DFT results

formula; symmetry; case; functional; remark; result
gas-phase reaction Al(N(CH3)2)2(EtCp) → Al(cyclo[C(CHCH3)CHCHCHCH])(N(CH3)2) + HN(CH3)2; -; -; transition-state theory on PBE0-D3(BJ) with Lindemann falloff; "the same calculation in ωB97M-V missed its lab check on main-group rates; the saddle lies below the separated products"; log10 of an upper bound on the rate constant in s⁻¹ (300 °C, in 100 Pa of N2) -1.3
clean α-Al2O3(0001) surface; -; ordered monolayer of the sulfonic acid C4H10O3S (R-SO3H → RSO3* + H*, R = butyl, H* on a surface anion), 5.11 molecules per square nanometre, with 1 in the computational cell; BEEF-vdW on rev-vdW-DF2 geometries; "this kind of calculation missed its lab check; such changes were mostly too negative"; change in work function on coating (the step in the vacuum level, with no band bending) -1.96 eV
dissociation of adsorbed CH3CCC(CH3)O into adsorbed CH3CCCCH3 and O on the Al/Ni-terminated NiAl(110) surface; -; -; rev-vdW-DF2; this method missed its lab check; "activation barrier from the adsorbed reactant 0.86 eV; energy of the transition state relative to the gas-phase reactant -1.81 eV"
interstitial-type H defect near the boundary of non-crystalline SiO2 on non-crystalline InGaZnO4; -; host a-InGaZnO4, depth from interface 1: 0.9 Å, bonded neighbors: 1 O at q = +1, 2 Ga at q = -1; HSE; "one site in one model; a metastable level; the glass itself may hold the carrier; this method missed its lab check; includes rebonding"; "vertical level above valence band of amorphous InGaZnO4 (charge 0 to -1) 3.48 eV; relaxation energy after the vertical transition (charge 0 to -1) 1.80 eV; vertical level above valence band of amorphous InGaZnO4 (charge -1 to 0) 0.14 eV; relaxation energy after the vertical transition (charge -1 to 0) 1.54 eV; mass-weighted displacement ΔQ between the charge states (0/-1) 10.0 amu^½ Å"
Mo (molybdenum); Im-3m; under [221] uniaxial tensile stress; r²SCAN; -; "transverse strain (perpendicular to the load and to [1-10], at 15% tensile strain) -4.1 %; transverse strain (perpendicular to the load and to [1-10], at 17.5% tensile strain) -4.9 %; transverse strain (perpendicular to the load and to [1-10], at 20% tensile strain) -5.7 %"
gas-phase dissociative electron attachment e⁻ + GeH2Ph → GeHPh + H⁻; -; -; ωB97M-V//ωB97X-D3(BJ); not checked against measurements; thermochemical threshold energy at 0 K 1.46 eV
polar orthorhombic (Pca21) ZrO2 with S on 6.25% of the anion sites; -; unstrained Zr32O60S4 supercell; r²SCAN; not checked against measurements; "lattice constant a 5.338 Å; lattice constant b 5.155 Å; lattice constant c 5.120 Å"
gas-phase dissociative electron attachment e⁻ + Ti(OMe)4 → Ti(OMe)3 + OCH3⁻; -; -; ωB97M-V//ωB97X-D3(BJ); not checked against measurements; thermochemical threshold energy at 0 K 2.35 eV
InGaZnO4 (R3m) with Sb on 6.25% of the Ga sites (7.7×10²⁰ cm⁻³); -; crystal with Ga and Zn in separate layers, periodic array of neutral dopants, at the undoped r2SCAN lattice, no spin-orbit coupling; r²SCAN; not checked against measurements; "shift of the valence band edge on doping (aligned at the host's cores) 0.000 eV; spectral weight kept by the valence band edge 98 %; share of the valence band edge on Sb 0.1 %"
HfO2; Pca21; C on O's site next to F on O's site, in its lowest form at each charge; r²SCAN; not checked against measurements; "relaxation volume (charge -1, Fermi level at the valence band top) 7.3 Å³; relaxation volume (charge -1, Fermi level at the conduction band bottom) 5.5 Å³; slope of the formation energy with tensile biaxial strain in the (001) plane (charge -1, Fermi level at the valence band top) -104 meV/%; slope of the formation energy with tensile strain under uniaxial stress along [100] (charge -1, Fermi level at the valence band top) 0 meV/%"
amorphous InGaZnO4 of low density (5.53 g/cm³); -; "In atom (neighbours O at 2.14, 2.19, 2.19, 2.23, 2.32 and 2.33 Å; nearest metal Zn at 3.04 Å; 4.88 Å from the defect) at an O vacancy (charge +1; the missing O was bonded to 3 In; nearest metals In at 1.9 Å, In at 2.0 Å, In at 2.6 Å, Ga at 2.9 Å and In at 3.1 Å)"; HSE06 on r²SCAN geometries; "a learned potential made the glass; this form is never the stable one in HSE06"; "net s spin on the atom (in its PAW sphere) 0.003 electrons; net p spin on the atom (in its PAW sphere) 0.001 electrons; net d spin on the atom (in its PAW sphere) 0.001 electrons"
gas-phase ion-pair formation e⁻ + Ru(EtCp)Et → Ru(EtCp)⁺ + C2H5⁻ + e⁻; -; -; PBE0-D3(BJ)//ωB97X-D3(BJ); not checked against measurements; thermochemical threshold energy at 0 K 8.98 eV